Computed values

Compound & System & Theory & Remark & Segregation energy from an interstitial site in bulk Ru (negative if bound) [eV] \\
\hline
hcp-Ru STGB (20$\bar{2}$1)[1$\bar{2}$10] with O solute & one solute per 0.72 nm² of GB, occupying the Ru site that is most compressed & DFT (r2SCAN) & this method missed its lab check & 0.20 \\